compound & case & functional & result \\
\hline
α-cristobalite SiO2(101) with 4.9 Q3 silanols per nm² & etch step (*O)3Si(OH) + HF(g) + H2O(g) → (*O)2SiF(OH) + *OH + H2O(g) (HF breaking the Si-O back bond, with H2O as the proton's relay), surface unit cell of 1.63 nm² & r2SCAN+rVV10 & Si-F separation at the saddle point (bond formed in the reaction) 1.72 Å; O-H distance at the transition state (a bond that the reaction forms, shorter of two) 0.98 Å; O-H distance at the transition state (a bond that the reaction forms, longer of two) 1.37 Å; r(F-H) at the TS, bond broken 1.74 Å; r(O-H) at the TS, bond broken 1.10 Å; r(Si-O) at the TS, bond broken 1.77 Å \\
Si(111) with one F on each top Si atom & etch step (*Si)3Si• + NF3(g) → (*Si)3SiF + NF2(g) (the dangling bond taking F from NF3), surface unit cell of 1.15 nm² & r2SCAN+rVV10 & Si-F separation at the saddle point (bond formed in the reaction) 2.46 Å; r(F-N) at the TS, bond broken 1.56 Å; lower bound on the imaginary frequency of the first-order saddle point 399 1/cm \\